Pd5Au (space group P4/mmm, No. 123) | PBEsol | isotropic shear modulus μ (Hill approximation): 50.79 GPa | aggregate Young's modulus Y (VRH): 140.4 GPa | C11: 283.6 GPa | C12: 137.0 GPa | C13: 179.8 GPa | C33: 233.4 GPa
ZrPd3Au2 (space group Cmmm) | SevenNet-l3i5 (machine-learned potential) | formation energy from the elements: -0.54 eV/atom
orthorhombic antimony triselenide (space group Pnma, No. 62), -2% axial strain in the [001] direction | MACE-MPA-0+D3(BJ) (machine-learned potential) | lowest ω_opt(Γ) (< 0 if imaginary): 15.93 cm^-1
CaPdO3 (space group C2/m, No. 12) | PBEsol (remark: doubtful) | hole effective mass (harmonic mean over directions): 1.995 m₀
W2NiPt (space group Pmmm, No. 47), fixed W2RuPt cell | r²SCAN | average nearest-neighbor distance: 2.659 Å | Ni-site bond length averaged over the 12 nearest neighbours: 2.737 Å
InAlGa2Se6 (space group Cm, No. 8) | HSE06 | computed lowest direct band-gap energy E_dir: 1.642 eV
PtPd3 (space group Cmmm, No. 65) | PET-MAD-S 1.6 (machine-learned potential) | average volume per atom: 15.0 Å³ per atom
HfOsP (space group P-62m, No. 189) | HSE06 (remark: doubtful: it includes the strain energy of another functional's geometry) | formation energy from the elements: -1.02 eV/atom
WTiSi2 (space group P4mm) | PBEsol | C13: 136.3 GPa | C33: 400.0 GPa | C44: 125.1 GPa | intraband plasma frequency ω_p (isotropic average): 5.244 eV | intraband plasma energy for polarisation parallel to the basal plane: 5.824 eV | bare c-axis plasma frequency ω_p,c: 3.829 eV
Sc3CoAl3Ge2 (space group P-62m, No. 189) | MACE-MPA-0 (machine-learned potential) | formation energy from the elements: -0.74 eV/atom
RbInO2 (space group R-3m, No. 166), +3% axial strain in the [0001] direction | PBEsol | computed lowest direct band-gap energy E_dir: 2.221 eV
BaRa2PbF8 (space group P4/mmm, No. 123) | PBEsol | average volume per atom: 19.6 Å³ per atom
Al2PSbO8 (space group Cmmm) | LDA | static dielectric constant ε_0: 11.7
MoW3 (space group P4/mmm, No. 123) | PBEsol+DMFT | max. long-lived d moment (PM state): 0.058 Bohr magnetons | max. d-shell μ_inst: 1.713 Bohr magnetons | effective mass enhancement: 1.026
BaSrBi2S5 (space group Cm, No. 8) | r2SCAN+D3(BJ)-ATM (remark: doubtful: it includes the strain energy of another functional's geometry) | formation energy from the elements: -1.33 eV/atom
CaSr2Sb2 (space group P-3m1, No. 164) | LDA | lowest ω_opt(Γ) (< 0 if imaginary): 70.56 cm^-1
LaNiCu2 (space group R-3m, No. 166) | SCAN | average DOS within approximately ±0.2 eV of the Fermi level: 0.789 states/eV per atom | mean Fermi speed: 3.035 10⁵ m/s
Sr4TeSe3 (space group R-3m) | r2SCAN+D4 | hole effective mass (harmonic mean over directions): 0.571 m₀
Ni2GaGe (space group P63/mmc, No. 194) | r²SCAN | phonon-limited basal-plane resistivity at room temperature: 12.50 μΩ-cm | phonon-induced electrical resistivity in the c direction at room temperature: 20.32 μΩ-cm | electron-phonon mass enhancement parameter λ: 0.312 | electronic mean free path ℓ at room temperature: 9.501 nm
YGa2AlN4 (space group I-4, No. 82), fixed ScGa2AlN4 cell | DD-RSH-CAM | computed electronic band gap: 4.05 eV
CaMnRhP2 (space group I-4m2, No. 119), +1% [100] uniaxial strain, lateral dimensions fixed | r²SCAN | lowest ω_opt(Γ) (< 0 if imaginary): 167.3 cm^-1
LaRu2Zn2C (space group P4/mmm, No. 123) | PET-OMAD-S (machine-learned potential) | lowest ω_opt(Γ) (< 0 if imaginary): -48.88 cm^-1
NbV2C (space group Cmcm, No. 63) | AM05 (remark: doubtful: it includes the strain energy of another functional's geometry) | formation energy from the elements: -0.40 eV/atom
La6LuScO2 (space group Fm-3m, No. 225), (001) biaxial strain, ε = +0.5% | r²SCAN (remark: without LO-TO splitting) | maximum zone-center phonon frequency (no LO-TO splitting): 312 cm^-1
VWO5 (space group Amm2, No. 38) | HSE06 | average DOS within approximately ±0.2 eV of the Fermi level: 0.015 states/eV per atom | maximum local spin moment: 0.882 Bohr magnetons
Ta2W4Nb (space group R-3m) | PET-MAD-S 1.6 (machine-learned potential) | lowest ω_opt(Γ) (< 0 if imaginary): 105.8 cm^-1
Nb5Re (space group P4/mmm, No. 123) | MACE-MPA-0 (machine-learned potential) | average volume per atom: 17.6 Å³ per atom
Mg3TaPd4 (space group P4/mmm, No. 123), fixed Mg3HfPd4 cell | r²SCAN | average nearest-neighbor distance: 2.772 Å | Ta-site bond length averaged over the 14 nearest neighbours: 2.984 Å
LaAlSe2 (space group Pmn21, No. 31) | PBEsol (remark: without LO-TO splitting) | maximum zone-center phonon frequency (no LO-TO splitting): 328 cm^-1
Ag3As (silver arsenide) (space group Pmmn, No. 59) | MACE-MPA-0 (machine-learned potential) | isotropic shear modulus μ (Hill approximation): 15.50 GPa | aggregate Young's modulus Y (VRH): 43.56 GPa | VRH Poisson's ratio: 0.405 | v_L (polycrystal): 3.280 km s⁻¹ | isotropic aggregate V_S: 1.312 km s⁻¹ | θ_D from elastic constants: 167.7 K
ZrCuAl2 (space group P4/mmm, No. 123) | PBEsol | bulk resistivity at room temperature: 14.6 μΩ-cm
Al2GeSe (space group I-42d) | SevenNet-0 (machine-learned potential) (remark: without LO-TO splitting) | maximum zone-center phonon frequency (no LO-TO splitting): 305 cm^-1